Calculated properties

a-InGaZnO (In:Ga:Zn = 3:1:1), O atom (bonded to 4 In; 3.89 Å from the defect) at an O vacancy (charge +2; the missing O was bonded to 3 In; nearest metals In at 2.2 Å, In at 2.5 Å, In at 3.1 Å, Ga at 3.5 Å and In at 3.5 Å) | LAK on r2SCAN geometries (remark: such values missed their lab check; a learned potential made the glass) | ¹⁷O quadrupole coupling constant (C_Q) -2.39 MHz
Ga2O3 (amorphous), O atom (bonded to 3 Ga at 1.86 to 2.02 Å) (the lower in coupling of 2 such), defect-free, melt-quenched sample 6 | LAK on r2SCAN geometries (remark: such values missed their lab check; a learned potential made the glass) | ¹⁷O quadrupole coupling constant (C_Q) 4.87 MHz
a-InGaZnO4 cooled at a rate of 3 × 10¹² K/s, O atom (bonded to 1 In, 1 Ga and 1 Zn at 1.82 to 2.15 Å), defect-free, melt-quenched sample 6 | LAK on r2SCAN geometries (remark: such values missed their lab check; a learned potential made the glass) | ¹⁷O quadrupole coupling constant (C_Q) 3.22 MHz
amorphous In-Zn oxide (In:Zn = 1:2), O atom (bonded to 2 In and 1 Zn at 1.87 to 2.19 Å), defect-free, quenched sample 7 | LAK on r2SCAN geometries (remark: such values missed their lab check; a learned potential made the glass) | ¹⁷O quadrupole coupling constant (C_Q) -2.99 MHz
amorphous indium-gallium oxide (1:2 In:Ga), O atom (bonded to 2 In and 2 Ga; 2.82 Å from the defect) at interstitial H (charge +1; as a hydroxyl; nearest metals Ga at 2.4 Å, In at 2.6 Å, Ga at 3.1 Å, Ga at 3.2 Å and In at 3.2 Å) | r²SCAN (remark: such values missed their lab check; a learned potential made the glass; includes a lasting rearrangement of the glass) | ¹⁷O quadrupole coupling constant (C_Q) 1.93 MHz | η (EFG) 0.51
amorphous In-Ga-Zn oxide (In:Ga:Zn = 5:1:6), O atom (bonded to 2 In and 2 Zn; 3.06 Å from the defect) at an O vacancy holding one H (charge +1; as H on metal; the missing O was bonded to 4 Zn; nearest metals Zn at 1.9 Å, Zn at 1.9 Å, Zn at 1.9 Å, Zn at 2.2 Å and Ga at 3.4 Å) | LAK on r2SCAN geometries (remark: such values missed their lab check; a learned potential made the glass; the sign means little, as η is near 1) | ¹⁷O quadrupole coupling constant (C_Q) -1.28 MHz
amorphous indium-gallium oxide (2:1 In:Ga), O atom (bonded to 3 Ga at 1.89 to 2.01 Å), defect-free, melt-quenched sample 8 | LAK on r2SCAN geometries (remark: such values missed their lab check; a learned potential made the glass) | ¹⁷O quadrupole coupling constant (C_Q) 5.13 MHz
amorphous In-Zn oxide (In:Zn = 2:1), O atom (bonded to 3 In and 1 Zn; 2.94 Å from the defect) at an O vacancy (charge +2; the missing O was bonded to 3 In; nearest metals In at 2.1 Å, In at 2.5 Å, In at 2.8 Å, Zn at 3.0 Å and Zn at 3.3 Å) | LAK on r2SCAN geometries (remark: such values missed their lab check; a learned potential made the glass; includes a lasting rearrangement of the glass) | ¹⁷O quadrupole coupling constant (C_Q) -1.20 MHz
amorphous indium-zinc oxide (1:5 In:Zn), O atom (bonded to 1 In and 3 Zn at 1.96 to 2.12 Å), defect-free, melt-quenched sample 6 | r2SCAN with semicore states (remark: such values missed their lab check; a learned potential made the glass; the sign means little, as η is near 1) | ¹⁷O quadrupole coupling constant (C_Q) 1.03 MHz
a-InGaZnO (In:Ga:Zn = 3:2:1), O atom (bonded to 1 In, 1 Ga and 2 Zn; 2.92 Å from the defect) at interstitial H (charge -1; as H on metal; nearest metals Zn at 1.7 Å, Zn at 1.8 Å, Ga at 3.1 Å, Zn at 3.1 Å and Ga at 3.2 Å) | HSE06 on r2SCAN geometries (remark: such values missed their lab check; a learned potential made the glass; usually not the lowest form at this charge) | ¹⁷O quadrupole coupling constant (C_Q) 1.79 MHz
amorphous Ga-Zn oxide (Ga:Zn = 1:1), O atom (bonded to 2 Ga and 1 Zn; 3.20 Å from the defect) at an O vacancy holding one H (charge -1; as H on metal; the missing O was bonded to 2 Ga and 1 Zn; nearest metals Ga at 1.7 Å, Ga at 2.0 Å, Zn at 2.2 Å, Ga at 3.6 Å and Ga at 3.6 Å) | r²SCAN (remark: such values missed their lab check; a learned potential made the glass; metals trap two of the electrons) | ¹⁷O quadrupole coupling constant (C_Q) 5.91 MHz | η (EFG) 0.41
a-InGaZnO (In:Ga:Zn = 2:1:1), O atom (bonded to 1 In and 2 Ga; to 2 In and 2 Ga without the defect; 2.60 Å from the defect) at an O vacancy holding two H (charge +2; as one H on metal and a hydroxyl; the missing O was bonded to 1 In, 2 Ga and 1 Zn; nearest metals Ga at 1.7 Å, Zn at 2.0 Å, In at 2.2 Å, Ga at 2.9 Å and In at 3.8 Å) | LAK on r2SCAN geometries (remark: such values missed their lab check; a learned potential made the glass) | ¹⁷O quadrupole coupling constant (C_Q) -4.19 MHz
amorphous Ga-Zn oxide (Ga:Zn = 5:1), O atom (bonded to 3 Ga; to 2 Ga and 1 Zn without the defect; 1.63 Å from the defect) at an O vacancy (charge +2; the missing O was bonded to 3 Ga; nearest metals Ga at 1.9 Å, Ga at 2.2 Å, Ga at 2.3 Å, Ga at 3.0 Å and Ga at 3.5 Å) | LAK on r2SCAN geometries (remark: such values missed their lab check; a learned potential made the glass) | ¹⁷O quadrupole coupling constant (C_Q) 5.12 MHz
amorphous Ga-Zn oxide (Ga:Zn = 1:2), O atom (bonded to 1 Ga and 2 Zn; 2.43 Å from the defect) at an O vacancy (charge +2; the missing O was bonded to 1 Ga and 2 Zn; nearest metals Zn at 2.1 Å, Zn at 2.1 Å, Ga at 2.5 Å, Zn at 2.9 Å and Zn at 3.3 Å) | LAK on r2SCAN geometries (remark: such values missed their lab check; a learned potential made the glass; includes a lasting rearrangement of the glass) | ¹⁷O quadrupole coupling constant (C_Q) 4.27 MHz
amorphous indium-zinc oxide (5:1 In:Zn), O atom (bonded to 3 In and 1 Zn; 3.74 Å from the defect) at interstitial H (charge -1; as H on metal; nearest metals In at 1.9 Å, In at 1.9 Å, In at 3.1 Å, In at 3.3 Å and Zn at 3.4 Å) | r²SCAN (remark: such values missed their lab check; a learned potential made the glass; usually not the lowest form at this charge) | ¹⁷O quadrupole coupling constant (C_Q) 3.04 MHz | η (EFG) 0.56
a-InGaZnO (In:Ga:Zn = 1:1:2), O atom (neighbours Ga at 1.91 Å (which has 4 O), Zn at 1.94 Å (4 O), Zn at 1.99 Å (3 O), Zn at 2.13 Å (4 O); 2.28 Å from the defect) at an O vacancy (charge +2; the missing O was bonded to 1 Ga and 3 Zn; nearest metals Zn at 2.2 Å, Zn at 2.3 Å, Zn at 2.3 Å, Ga at 2.7 Å and Zn at 3.2 Å) | r²SCAN (remark: such values missed their lab check; a learned potential made the glass; the sign means little, as η is near 1) | ¹⁷O quadrupole coupling constant (C_Q) 2.07 MHz | η (EFG) 0.84
amorphous In-Ga oxide (In:Ga = 1:5), O atom (bonded to 3 Ga; 2.88 Å from the defect) at an O vacancy holding two H (charge 0; as two H on metals; the missing O was bonded to 1 In and 2 Ga; nearest metals Ga at 2.0 Å, In at 2.0 Å, Ga at 2.4 Å, Ga at 3.0 Å and Ga at 3.2 Å) | HSE06 on r2SCAN geometries (remark: such values missed their lab check; a learned potential made the glass) | ¹⁷O quadrupole coupling constant (C_Q) 4.09 MHz
a-InGaZnO (In:Ga:Zn = 2:1:2), O atom (bonded to 2 In and 2 Ga at 1.89 to 2.48 Å), defect-free, melt-quenched sample 7 | r2SCAN with semicore states (remark: such values missed their lab check; a learned potential made the glass) | ¹⁷O quadrupole coupling constant (C_Q) 1.94 MHz
a-InGaZnO (In:Ga:Zn = 4:1:1), O atom (bonded to 2 In and 1 Ga at 1.88 to 2.13 Å), defect-free, melt-quenched sample 5 | LAK on r2SCAN geometries (remark: such values missed their lab check; a learned potential made the glass) | ¹⁷O quadrupole coupling constant (C_Q) 5.04 MHz
a-InGaZnO (In:Ga:Zn = 1:4:1), O atom (bonded to 1 In and 2 Ga; 2.71 Å from the defect) at an O vacancy holding one H (charge +1; as H on metal; the missing O was bonded to 1 In and 2 Ga; nearest metals Ga at 2.1 Å, In at 2.5 Å, Ga at 2.6 Å, Ga at 3.2 Å and Ga at 3.4 Å) | HSE06 on r2SCAN geometries (remark: such values missed their lab check; a learned potential made the glass) | ¹⁷O quadrupole coupling constant (C_Q) -4.71 MHz
amorphous In-Zn oxide (In:Zn = 1:3), O atom (bonded to 2 In and 2 Zn; 3.39 Å from the defect) at an O vacancy with one H 3.5 Å away (charge -1; as H on metal; the missing O was bonded to 1 In and 3 Zn; the metals nearest to the vacant site are Zn at 1.5 Å, Zn at 2.0 Å, Zn at 2.1 Å, In at 2.1 Å and In at 3.5 Å) | LAK on r2SCAN geometries (remark: such values missed their lab check; a learned potential made the glass; it may ionize in a larger cell; metals trap two of the electrons, and in HSE06 such forms are almost never as stable as charge +1) | ¹⁷O quadrupole coupling constant (C_Q) -2.20 MHz
a-InGaZnO (In:Ga:Zn = 1:3:6), O atom (bonded to 1 Ga and 3 Zn; 3.57 Å from the defect) at an O vacancy with one H 3.6 Å away (charge -1; as H on metal; the missing O was bonded to 4 Zn; the metals nearest to the vacant site are Zn at 1.6 Å, In at 1.6 Å, Zn at 1.9 Å, Zn at 3.3 Å and Zn at 3.5 Å) | HSE06 on r2SCAN geometries (remark: such values missed their lab check; a learned potential made the glass; metals trap two of the electrons, and in HSE06 such forms are almost never as stable as charge +1) | ¹⁷O quadrupole coupling constant (C_Q) 1.91 MHz
amorphous gallium-zinc oxide (2:1 Ga:Zn), O atom (bonded to 2 Ga and 1 Zn; 2.65 Å from the defect) at interstitial H (charge +1; as a hydroxyl; nearest metals Ga at 2.4 Å, Zn at 2.5 Å, Ga at 2.6 Å, Ga at 3.0 Å and Ga at 3.1 Å) | r²SCAN (remark: such values missed their lab check; a learned potential made the glass) | ¹⁷O quadrupole coupling constant (C_Q) 5.96 MHz | η (EFG) 0.32
amorphous indium-gallium oxide (1:1 In:Ga), O atom (bonded to 3 In and 1 Ga; 3.15 Å from the defect) at an O vacancy holding two H (charge 0; as two H on metals; the missing O was bonded to 3 In and 1 Ga; nearest metals In at 1.9 Å, In at 2.1 Å, Ga at 2.4 Å, In at 2.5 Å and In at 3.9 Å) | r²SCAN (remark: such values missed their lab check; a learned potential made the glass) | ¹⁷O quadrupole coupling constant (C_Q) -2.40 MHz | η (EFG) 0.88
amorphous indium-gallium oxide (3:1 In:Ga), O atom (bonded to 3 In; 2.44 Å from the defect) at an O vacancy holding two H (charge +2; as one H on metal and a hydroxyl; the missing O was bonded to 3 In and 1 Ga; nearest metals Ga at 2.0 Å, In at 2.1 Å, In at 2.2 Å, In at 2.4 Å and In at 3.6 Å) | r²SCAN (remark: such values missed their lab check; a learned potential made the glass) | ¹⁷O quadrupole coupling constant (C_Q) 4.03 MHz | η (EFG) 0.80
a-InGaZnO (In:Ga:Zn = 2:3:1), O atom (bonded to 1 In, 2 Ga and 1 Zn; 3.53 Å from the defect) at interstitial H (charge -1; as a hydroxyl; nearest metals Ga at 2.5 Å, In at 2.7 Å, In at 2.8 Å, In at 3.0 Å and Ga at 3.0 Å) | LAK on r2SCAN geometries (remark: such values missed their lab check; a learned potential made the glass; it may ionize in a larger cell; metals trap two of the electrons, and in HSE06 such forms are almost never as stable as charge +1) | ¹⁷O quadrupole coupling constant (C_Q) -3.25 MHz